First-principles data

Those unreacted Si-H bonds that were held in place (4 per cell) around the step Si-H* + SiMe3(NMe2) → Si-SiMe3* + HNMe2 on H-terminated Si(111) (one H per surface Si atom) (1.2 nm² surface cell) was studied in finite-field PBEsol (remark: not checked against measurements; the product may have lower forms; each bond is taken as a local mode), where its total IR absorption intensity of these bonds' stretches in the step's product state (E-field along the surface normal) equals 41 km/mol.
Those unreacted O-H bonds that were held in place (10 per cell) around the step O-H* + SiMe3(NMe2) → O-SiMe3* + HNMe2 on hydroxylated hexagonal La₂O₃(0001) with 10.0 × 10¹⁴ OH per cm² (1.2 nm² surface cell) was studied in finite-field PBEsol (remark: not checked against measurements; one of several forms of this termination; each bond is taken as a local mode), where its sum of the infrared intensities of their stretching vibrations before the step, for light polarized along the surface normal equals 68 km/mol.
Those unreacted Ge-H bonds that were held in place (3 per cell) around the step S-H* + MoO2Cl2 → S-MoO2Cl* + HCl on dimerized Ge(100)-(2×1) slab with one Ge–SH and one Ge–H bond per dimer (all Ge–SH on the same side of the row) (1.3 nm² surface cell) was studied in finite-field PBEsol (remark: not checked against measurements; the product may have lower forms; each bond is taken as a local mode), where its total IR absorption intensity of these bonds' stretches in the step's product state (E-field along the surface normal) equals 24 km/mol.